Computed values

[LDA] intermetallic RuPtGaAl (space group F-43m): density of states within about 0.2 eV of the Fermi level = 0.364 states/eV per atom, mean Fermi velocity = 4.368 10⁵ m/s, Drude plasma energy (mean over directions) = 4.696 eV, resistivity times mean free path, ρλ (mean over directions) = 16.30 10⁻¹⁶ Ω m²
[r²SCAN] BaSrMg4In2Ga2 (space group Amm2): density of states within about 0.4 eV of the Fermi level = 0.487 states/eV per atom, highest zone-centre vibration of the computed cell = 230.1 cm⁻¹, energy of mixing from BaMg2InGa and SrMg2InGa in the I4mm structure = 3.067 meV/atom
[HSE06] Hf2V2CN3 (space group Pmm2): density of states within about 0.2 eV of the Fermi level = 0.124 states/eV per atom, spin polarisation near the Fermi level = -9.88 %, largest spin moment on one atom = 1.774 μB
[rVV10] YTeBr (space group Pmmn), +2% biaxial strain parallel to (001): energy relative to the unstrained cell = 7.067 meV/atom, mean in-plane stress, positive in tension = 1.557 GPa
[HISS] Sc6Bi2SbS3 (space group C2/m), +1.6% uniaxial strain along [010]: density of states within about 0.4 eV of the Fermi level = 0.362 states/eV per atom, energy relative to the unstrained cell = 1.922 meV/atom, uniaxial stress, positive in tension = 1.745 GPa
[HSEsol] hafnium niobium carbide HfNbC2 (space group R-3m): calculated band gap = 0.0 eV
[DD-RSH-CAM] Li2CdSnSe2Te2 (space group C2): calculated smallest direct gap = 2.138 eV
[SevenNet-l3i5 (machine-learned potential)] CaZnPH (space group R-3m): bulk modulus = 60 GPa
[PBEsol+D3(BJ)] Al4Se4BrClI2 (space group P1), same cell size and shape as Al4Te4BrClI2: calculated band gap = 1.7 eV
[SevenNet-l3i5 (machine-learned potential)] Ba4SbTe2Br (space group I4/mmm): shear modulus (Hill average) = 8.23 GPa, Young's modulus (Hill average) = 22.03 GPa, elastic constant C11 = 55.73 GPa, elastic constant C12 = 9.28 GPa, elastic constant C13 = 8.68 GPa, elastic constant C33 = 41.60 GPa
[r2SCAN+D3(BJ)] Ta2VC (space group P63/mmc): formation energy = -0.3 eV/atom
[HSE06] hafnium gallium carbide Hf5Ga2C3 (space group R-3m), P = 12 GPa: calculated band gap = 0.0 eV
[HSE12] NbAl (space group Cmmm): calculated band gap = 0.0 eV
[GGA-PBEsol] Y4MgAg (space group P4/mmm): volume = 27 Å³/atom
[SevenNet-0 (machine-learned potential)] intermetallic MoAl (space group Fd-3m): lowest optical phonon at the zone centre (negative if imaginary) = 56.68 cm⁻¹
[r²SCAN] HgSb2Se2Cl2 (space group C2/m), (001) plane strained biaxially by +2.4%, remaining dimensions unchanged: lowest optical phonon at the zone centre (negative if imaginary) = -58.75 cm⁻¹, mean electronic relative permittivity = 7.271, long-wavelength refractive index (mean over directions) = 2.696
[LDA] KAsS2 (space group P-3m1): mean electron effective mass = 0.20 m_e
[TASK] KTlIn2Cl4 (space group P2/m) (remark: doubtful): hole mass (harmonic mean over directions) = 0.511 m_e
[HSE06] RbTaF6 (rubidium hexafluorotantalate(V)) (space group Fm-3m), +3% strain along [111], no Poisson relaxation: calculated band gap = 8.8 eV
[WC] nickel silicide Ni5Si (space group C2/m): density of states within about 0.4 eV of the Fermi level = 1.303 states/eV per atom, largest spin moment on one atom = 0.000 μB
[r2SCAN-L] Al3GaP2As2 (space group Amm2): calculated band gap = 1.5 eV
[DD-RSH-CAM] In5AlP4As2 (space group P3m1): calculated smallest direct gap = 1.255 eV
[PBEsol+SOC] Nb2MoZn (space group P4/mmm), -1.5% uniaxial strain along [110] (remark: doubtful): mean Fermi velocity = 4.037 10⁵ m/s
[LDA] molybdenum tantalum selenide MoTaSe4 (space group P-6m2): calculated band gap = 0.0 eV